Sc3RhAl3Sn2 (space group P-62m) by optB86b-vdW -> calculated band gap 0.00 eV
TiAu8 (space group I4/mmm, tetragonal) by HISS -> calculated band gap 0.00 eV
Co2GaGe2 (space group P-3m1, trigonal) by DFT-r2SCAN -> calculated band gap 0.00 eV
Co4CuAgSn8 (space group C2/m, monoclinic) by DFT-r2SCAN -> calculated band gap 0.00 eV